DFT results

formula; space group; case; method; remark; result
ilmenite-type LiTaO3; R-3; neutral Li vacancy, 40-atom cell, from the pure elements; DFT (PBE); -; defect formation energy 5.38 eV
magnesium sulfide(10-10) surface; P6_3mc; 3.5 Å thick; r2SCAN+rVV10; -; ionization energy 4.90 eV
Mg3Zn2S5; I4/mmm; neutral S-site vacancy (V_S) (next to 4 Mg and 2 Zn), supercell size: 50 atoms; DFT (PBEsol); -; "mean outward shift of the defect site's first shell of neighbours 0.114 Å; largest shift of a host atom 0.120 Å"
Ta7NbC2N2; Pm; -; MS2; doubtful: it includes the strain energy of another functional's geometry; energy of formation -0.73 eV/atom